{"compound": "amorphous InGaZnO4 (cooled at 270 K/ps)", "system": "In atom (neighbours O at 2.04, 2.08, 2.09, 2.12 and 2.21 Å; nearest metal Zn at 2.92 Å; 3.35 Å from the defect) at interstitial H (charge 0; as H on metal; nearest metals Zn at 1.7 Å, Ga at 2.4 Å, Zn at 2.5 Å, Ga at 2.8 Å and In at 3.0 Å)", "method": "r2SCAN", "remark": "a learned potential made the glass; the structure isn't a minimum in HSE06; this form is never the stable one in HSE06", "site-projected s spin magnetisation (PAW sphere) [electrons]": -0.002, "spin-up minus spin-down p occupancy of the atom's PAW sphere [electrons]": -0.001, "d-orbital spin population in the atom's PAW sphere [electrons]": 0.001}